First-principles data

transition-state theory on rev-vdW-DF2//r²SCAN+rVV10 (no better than guessing on published processes) predicts that the initial uptake of bis(ethylcyclopentadienyl)ruthenium after the inhibitor diethyl sulfide (100 Pa; a full layer wherever it stays) on bare Ru(0001) versus methylated amorphous SiO2 (a model of SiOCH), with 2.8 Si-CH3 and 1.4 OH per nm² (precursor partial pressure 10 Pa) (remark: this method missed its lab check on sticking probabilities; first steps on ideal surfaces, not a film's selectivity; one patch of a glass that a learned potential made; the limits are for a further step that takes 1 s or no time; the slab may have a lower form; this approach missed its lab check on selectivity; uptake on Ru(0001) is rough; uptake on SiOCH may be too high) has a lower bound on the base-10 logarithm of the uptake rate on Ru(0001) relative to SiOCH at 150 °C of 6.0 and an upper limit of log10 of the uptake rate on Ru(0001) over that on SiOCH at 150 °C of 9.0.